DFT results

Compound & Symmetry & System & Method & Remark & Migration barrier [eV] \\
\hline
Al & Fm-3m & jump of one solute Ag atom into a neighboring Al vacancy, 2.83 Å jump with fractional vector 0, 0.5, 0.5 & DFT-PBEsol & not checked against measurements & 0.48 \\